crystal & space group & method & result \\
\hline
CoNaRb₂H₆ & P3̄m1 & PBEsol+SOC & calculated direct gap E_g,dir 1.827 eV \\
ZnCdHg4S2Se4 & Cm & HSE06 hybrid DFT & a 7.342 Å; b-axis lattice constant 12.76 Å; unit cell dimension c 6.932 Å; mass per unit volume 6.954 g/cm³; average nearest-neighbour interatomic distance 2.520 Å; angle β between the conventional lattice vectors a and c 90.11 degrees \\
SnRuLaSi & P2₁/m & r2SCAN meta-GGA & bulk modulus B 107 GPa \\
inverse spinel dimagnesium titanate & Imma & GGA-PBEsol & mean atomic volume 11 Å³/atom \\